GGA-PBEsol gives SrZrRhAl in F-43m a K$_0$ of 99 GPa. GGA-PBEsol predicts that the Au-Ag-Zn compound Au$_2$AgZn$_4$ in R$\bar{3}$m, No. 166 has a K$_0$ of 112 GPa. GGA-PBEsol predicts that BaInAu2Zn in I-4m2 has a K$_0$ of 66 GPa. PET-MAD-S 1.6 (machine-learned potential) predicts that the La-Cu-Al compound LaCu$_2$Al in R$\bar{3}$m, No. 166 has a K$_0$ of 87 GPa.